a free-standing ZrO2 slab (parent phase: monoclinic P21/c, orientation: (011), cation layers: 4) (uncovered surfaces) was studied in r2SCAN+rVV10 (remark: not checked against measurements), where its surface excess stress parallel to the cell edge of length 5.13 Å (positive values indicate tension) equals -1.90 N/m, its surface stress σ_s perpendicular to the 5.13 Å cell vector (negative if compressive) equals 1.72 N/m and its surface shear stress magnitude along the 5.13 Å cell vector equals 0.44 N/m.